Compound & Space group & System & Theory & Remark & Result \\
\hline
BaZr(PO4)2 & P-3m1 & holes & r2SCAN + spin-orbit coupling & The holes are so heavy that they may hop rather than move in bands, which the calculation assumes & S at carrier concentration 1e+18 cm⁻³ and T = 300 K 823 μV/K; S at carrier concentration 1e+19 cm⁻³ and T = 300 K 624 μV/K; S at carrier concentration 1e+20 cm⁻³ and T = 300 K 426 μV/K; S at carrier concentration 1e+21 cm⁻³ and T = 300 K 227 μV/K \\
Co2P2O7 & P21/c & - & r2SCAN+U and HSE06 & - & high-frequency relative permittivity 3.07; ionic dielectric constant 6.13; real part of the refractive index 1.75; Δn 0.030; sub-gap reflectivity R 0.075; electronic polarizability volume 11.5 Å³ per formula unit \\
hexagonal gadolinium oxysulfide & - & - & r2SCAN and HSE06 & - & static dielectric constant ε$_{0}$ 13.9 \\
orthorhombic InLa$_{2}$SbO$_{7}$ & Imma, No. 74 & - & HSE06 hybrid DFT & - & high-frequency relative permittivity 3.96; real part of the refractive index 1.99; Δn 0.005; sub-gap reflectivity R 0.110; electronic polarizability volume 18.5 Å³ per formula unit \\
BiIrSe & P213 & holes & HSE06 + spin-orbit coupling & - & S at carrier concentration 1e+18 cm⁻³ and T = 900 K 546 μV/K; S at carrier concentration 1e+19 cm⁻³ and T = 900 K 465 μV/K; S at carrier concentration 1e+20 cm⁻³ and T = 900 K 272 μV/K; S at carrier concentration 1e+21 cm⁻³ and T = 900 K 101 μV/K \\
rhombohedral tetratin triphosphide & R-3m, No. 166 & - & r2SCAN meta-GGA & - & α$_{V}$/3 at 300 K 18.0 ppm/K; fully quasi-harmonic thermal expansion coefficient at 300 K 21.0 ppm/K; mode-averaged Grüneisen parameter ⟨γ⟩ at T = 300 K 1.66; thermal pressure slope α$_{V}$·K$_{T}$ at 300 K 2.8 MPa/K; zero-point lattice expansion ΔV/V 0.48 % of volume; average atomic volume at 300 K 23.73 Å3/atom \\
SrAu2 & Imma & - & r2SCAN meta-GGA & - & root-mean-square displacement of Sr along one axis at 298 K 0.112 Å; root-mean-square displacement of Au along one axis at 298 K 0.124 Å \\
cubic IrBaNaH$_{6}$ & F-43m, No. 216 & holes in the valence band & r2SCAN + spin-orbit coupling & The holes are so heavy that they may hop rather than move in bands, which the calculation assumes & largest ratio of power factor to scattering time at 300 K 2.9 ×10¹⁰ W/(m K² s); largest ratio of power factor to scattering time at 600 K 1.7 ×10¹⁰ W/(m K² s); largest ratio of power factor to scattering time at 900 K 1.2 ×10¹⁰ W/(m K² s) \\